Simulation summary

- SnSi$_2$O$_6$ in #21, at 5 GPa: SevenNet-l3i5 (machine-learned potential) volume 15.5 Å^3/atom
- HfSi$_5$C$_6$ in #146: PET-OMAD-S (machine-learned potential) volume 11.1 Å^3/atom